{"formula": "thermal ALD of MoSi2 on Si-terminated tetragonal MoSi2(112) from MoCl4, then Si3H8", "case": "doses: 10 Pa for 2 s then 100 Pa for 10 s, with 5 s purges", "xc": "a mean-field microkinetic model on rev-vdW-DF2 (worse than guessing on published processes)", "remark": "this model missed its lab check; some by-products' volatility is assumed; saturation is unsure, as dense layers rebuild the surface; no growth of MoSi2; that may be false, as this functional puts deposition too far uphill", "net Mo growth per cycle (100 °C) [atoms/nm²]": 0.00, "net Si growth per cycle (100 °C) [atoms/nm²]": 0.00}
{"formula": "deposition of molybdenum on Mo(110) by thermal ALD cycles of MoO2(CH3COCHCOCH3)2/Al(CH3)3", "case": "doses: 10 Pa for 2 s then 100 Pa for 10 s, with 5 s purges, acac: acetylacetonate", "xc": "a mean-field microkinetic model on rev-vdW-DF2 (worse than guessing on published processes)", "remark": "this model missed its lab check; the model has no sink for the precursor's carbon, so any that stays limits growth; saturation is unsure, as dense layers rebuild the surface; no growth of Mo, with solid C favoured; that may be false, as this functional puts deposition too far uphill; not yet steady", "net Mo growth per cycle (100 °C) [atoms/nm²]": 0.00, "net Mo growth per cycle (200 °C) [atoms/nm²]": 0.00}
{"formula": "thermal ALD of Mo3Si on Si-terminated Mo3Si(110) using Mo(PF3)6 and then Si2H6", "case": "doses: 10 Pa for 2 s then 100 Pa for 10 s, with 5 s purges", "xc": "a mean-field microkinetic model on r²SCAN+rVV10//rev-vdW-DF2 (worse than guessing on published processes)", "remark": "this model missed its lab check; no growth of Mo3Si; that may be false, as this functional puts deposition too far uphill", "net Mo growth per cycle (100 °C) [atoms/nm²]": 0.00, "net Si growth per cycle (100 °C) [atoms/nm²]": 0.00, "net Mo growth per cycle (200 °C) [atoms/nm²]": 0.00, "net Si growth per cycle (200 °C) [atoms/nm²]": 0.00, "net Mo growth per cycle (300 °C) [atoms/nm²]": 0.00, "net Si growth per cycle (300 °C) [atoms/nm²]": 0.00}